formula	space group	theory	remark	net magnetization [μB per atom]
Sr$_{3}$TeO$_{6}$	R$\bar{3}$	GGA-PBEsol	-	0.00
CsAgCO$_{3}$	Ibca	r2SCAN meta-GGA	-	0.00
CaAg10Al2	Fmmm	r2SCAN meta-GGA	-	0.00
Cu4Hg8Ga3RhS16	I-4	r2SCAN meta-GGA	-	0.06
NaBa$_{15}$Cu$_{8}$O$_{24}$	C2	r2SCAN+U	-	0.00
Nd$_{2}$NCl$_{3}$	Pbcn	r2SCAN+rVV10	4f moments left out	0.00
Ce$_{3}$AsS$_{3}$	P2$_{1}$3	r2SCAN meta-GGA	the magnetic order is undecided	0.43
Bi$_{2}$AsSe$_{2}$	C2/m	r2SCAN+D4	-	0.00
PdCu$_{3}$Ga$_{8}$	P4/mmm	r2SCAN meta-GGA	-	0.00
Y$_{2}$O$_{2}$(CO$_{3}$)	Cmcm	r2SCAN meta-GGA	-	0.00
M-HoTaO$_{4}$	-	r2SCAN meta-GGA	4f moments left out	0.00
Sc$_{3}$C$_{2}$	R$\bar{3}$m	r2SCAN+D4	-	0.00
LuNi5	P6/mmm	r2SCAN meta-GGA	-	0.33
Tl$_{2}$SnSb$_{2}$Te$_{6}$	P$\bar{3}$1m	r2SCAN+rVV10	-	0.00
LiCu$_{2}$	Fd$\bar{3}$m	r2SCAN meta-GGA	-	0.00
wurtzite HgTe	-	HSE06+D3	-	0.00
NaCl-type TmP	-	r2SCAN meta-GGA	4f moments left out	0.00
Sr3In2(AsO4)4	P21/c	HSE06 hybrid DFT	-	0.00
antiperovskite Sr$_{3}$PbO	-	r2SCAN meta-GGA	-	0.00
CdGeTeO$_{6}$	P312	r2SCAN+rVV10	-	0.00
Ba$_{3}$GeCl$_{2}$	Immm	r2SCAN+rVV10	-	0.00
Sr$_{4}$Sn$_{5}$GeO$_{16}$	Cm	r2SCANh	-	0.00
Li$_{2}$SrSiS$_{4}$	I$\bar{4}$2m	r2SCAN meta-GGA	-	0.00
Mg31InGe16	I-43m	B3LYP	-	0.00
Mg4Al6O12Te	I-43m	r2SCAN meta-GGA	-	0.00
LiCaAs	Pnma	HSE06+D3	-	0.00
Lu$_{2}$CSe	P6$_{3}$/mmc	r2SCAN meta-GGA	-	0.00
Y$_{6}$Pt$_{2}$Al	Immm	r2SCAN meta-GGA	-	0.00
TiNbTc2	Fm-3m	r2SCAN meta-GGA	-	0.00
AgZn$_{2}$GaS$_{4}$	I$\bar{4}$2m	r2SCAN+rVV10	-	0.00
Sc$_{2}$GaP	Cmcm	r2SCAN meta-GGA	-	0.00
ZrNbO$_{4}$F	Cc	r2SCAN meta-GGA	-	0.00